Computed values

formula & symmetry & method & unscreened free-carrier plasma energy ħω_p [eV] & lowest unscreened intraband plasma energy over electric-field directions [eV] & energy of the lowest plasmon mode [eV] & quasi-static Q_LSPR (−ε_1/ε_2) at 633 nm & solar absorptance α_s (opaque) [%] & daylight transmittance of a 10 nm film [%] \\
\hline
SmRh2Ge2 & I4/mmm, No. 139 & r²SCAN & 4.12 & 3.40 & 15.19 & 0.03 & 45 & 32 \\